With PBE, we obtain for MgSnN2 (magnesium tin nitride) in R3m (at 2.5 GPa) (remark: without LO-TO splitting) an ω_max(Γ) of 654 cm^-1.
With PBEsol, we obtain for La2ScAlO6 in P4/mmm (at 7.5 GPa) (remark: without LO-TO splitting) an ω_max(Γ) of 803 cm^-1.
With PET-MAD-S 1.6 (machine-learned potential), we obtain for Nb2CSi in R-3m (remark: without LO-TO splitting) an ω_max(Γ) of 617 cm^-1.
Calculations on Li2BiCl5 in I4/m with LDA (remark: without LO-TO splitting) yield an ω_max(Γ) of 506 cm^-1.